Simulation summary

B2 NiAl (Pm-3m, no. 221) | DFT (PBEsol) (remark: doubtful: it includes the strain energy of another functional's geometry) | formation energy: -0.7 eV atom⁻¹; vs observed: formation enthalpy = -28.3 kcal/mol (CsCl type, 298 K)
CsKMnH6 (F-43m) | MACE-MPA-0 (machine-learned potential) | formation energy: -0.2 eV atom⁻¹